First-principles data

When Ga in place of one Ru atom in the top plane of the stepped Ru(10-15) surface is calculated with rev-vdW-DF2, the height h of Ga above the top atoms of the bare surface is 0.12 Å, the Ga displacement from the ideal lattice site is 0.12 Å, the shortest Ga–Ru distance is 2.67 Å, the Bader effective charge of Ga is 0.22 e and the largest shift in a host atom's position is 0.07 Å.
We ran RPBE//rev-vdW-DF2 on AlI4* → AlI3* + I* on the Al-terminated Al3Ta(110) surface (remark: this method puts whole depositions too far uphill; a bond is so stretched that an adsorbate may be little more than its pieces) and found that its reaction energy with each species adsorbed separately is -0.94 eV.
When W_{Al} in 2H-AlN is calculated with DD-RSH-CAM (remark: spin-orbit coupling matters here, and is left out; less sure for a partly filled d or f shell), the trap level E_t − E_v (3+/2+) is 2.14 eV, the trap depth E_c − E_t (3+/2+) is 4.26 eV, the trap level E_t − E_v (2+/+) is 2.71 eV, the trap depth E_c − E_t (2+/+) is 3.69 eV, the trap level E_t − E_v (+/0) is 4.70 eV and the trap depth E_c − E_t (+/0) is 1.70 eV.
When Al(CH2CHCH2)Cl2 on Al/Ir-terminated IrAl(110) is calculated with rev-vdW-DF2, the r_max(Al–Cl), adsorbate-internal bonds is 2.33 Å.